DFT results

Within PBEsol, Cu2PbTeS2 (Cmc21, #36) is found to have a mass per unit volume of 6.35 g/cm^3, a decomposition energy (negative if stable) of 92 meV atom⁻¹ and an electronic density of states at the Fermi level N(EF) of 0.72 per eV per atom.

Na6Zn(SO4)4·2H2O (P-1, #2) was studied in HSE06, where its theoretical band gap equals 7.17 eV.